DFT results

Within HSE06 hybrid DFT, Bi2SiN2O2 [P-3m1] (remark: doubtful) is found to have a conduction-band effective mass of 4.10 m_0.

Au3TaTe4 [P-42m] was studied in optB88-vdW (remark: doubtful: it includes the strain energy of another functional's geometry), where its E_form equals 0.00 eV per atom.

MnAu2Sn [Fm-3m] was studied in PET-OMat-S (machine-learned potential), where its C11 equals 91.11 GPa, its C12 equals 91.22 GPa and its C44 equals 20.46 GPa.

Within r2SCAN meta-GGA, Hf8In [I4/mmm] is found to have a ρ of 12.90 g/cm³, an average nearest-neighbor distance of 3.100 Å, a cell parameter a of 9.568 Å, a lattice constant c of 4.340 Å and a mean Hf-site bond distance (CN = 12) of 3.147 Å.

Ta9Cu [Cmmm] (pressurized to 1.5 GPa) was studied in PET-OMAD-S (machine-learned potential), where its volume per atom equals 17.0 Å³ per atom.

CuAgGeS3 [Cm] (biaxial ε∥ = -0.75%, (001) plane) was studied in DFT (PBEsol), where its calculated electronic band gap equals 0.00 eV.

Within rev-vdW-DF2, tungsten diarsenide (WAs2) [I4/mcm] is found to have a K0 of 156 GPa.

NdSb2O4Cl [P4/mmm] was studied in r2SCAN meta-GGA, where its E_form equals -2.19 eV per atom.

ordered Hf0.125Ti0.875O2 [P1] (uniaxial strain ε = +2% along [001]) was studied in DFT (PBEsol), where its volume per atom equals 11.0 Å³ per atom.

Within MACE-MPA-0 (machine-learned potential), MnCu2B4 [Immm] (remark: doubtful: it relaxed to a cell whose proportions differ from the given one's by over 8%) is found to have a frequency of the lowest Γ-point optical mode (negative values denote imaginary frequencies) of 100.6 cm-1.

Ag3SF2 [Immm] was studied in vdW-DF-cx, where its E_form equals -0.79 eV per atom.

Zr4NbGa3 [I4/mmm] was studied in SCAN, where its D(E) averaged from about 0.2 eV below to about 0.2 eV above EF equals 0.364 states/eV per atom.